First-principles data

rev-vdW-DF2 predicts that an ordered monolayer of the carboxylic acid C19H38O2 (R-COOH → RCOO* + ½ H2, R = octadecyl) on bare Mo(110) surface (4.09 × 10¹⁴ molecules/cm², 2 per cell) (remark: a carboxylate has bent over, and binds through its carbon too) has a gauche defect count of the molecular tails of 0 per cell, an average number of bonds to the surface of 6 per molecule, an avg. bond length, adsorbate O to substrate Mo of 2.18 Å and an avg. bond length, adsorbate C to substrate Mo of 2.44 Å.
rev-vdW-DF2 gives an ordered monolayer of the amine C4H11N (R-NH2 → RNH2*, R = butyl) on bare anatase TiO2(101) (5.17 molecules per nm², 2 per cell) a gauche defect count of the molecular tails of 0 per cell, an average number of bonds to the surface of 1 per molecule and an avg. bond length, adsorbate N to substrate Ti of 2.33 Å.
rev-vdW-DF2 gives an ordered monolayer of the aminosilane C14H16F17NSi (O-H* + R-SiMe2(NMe2) → O-SiMe2R* + HNMe2, R = 1H,1H,2H,2H-perfluorodecyl) on hydroxylated α-Al2O3(0001) surface with 15.3 bridging OH groups per nm² (3.41 × 10¹⁴ molecules/cm², 2 per cell) a gauche defect count of the molecular tails of 0 per cell, an average number of bonds to the surface of 1 per molecule and an avg. bond length, adsorbate Si to substrate O of 1.68 Å.